Computed values

Crystal, System, Method, Remark, Result
bare ruthenium(0001), "reaction HfCp(NMe2)3 → Hf(C5H5)(NMe2)2* + NMe2* (HfCp(NMe2)3 = (cyclopentadienyl)tris(dimethylamido)hafnium) at a full inhibitor layer of CF3COOH (bound by CF3COOH → C2O2F3* + ½ H2; 6.3 per nm²), less one molecule per cell,, A = 1.57 nm² per cell", r²SCAN+rVV10, "not checked against measurements; an unconfirmed saddle; the inhibitors move aside, over an unknown barrier", "apparent activation energy relative to the separated reactants 0.74 eV; shift of the transition-state energy by the inhibitor, inhibited less uninhibited surface, each at its best site 3.22 eV"
gaseous Al(O)Me⁺, "doublet, cation of: methyloxoaluminium", ωB97X-D3(BJ), -, Al–O distance 1.711 Å; Al–C distance 1.902 Å; C–Al–O angle 180 deg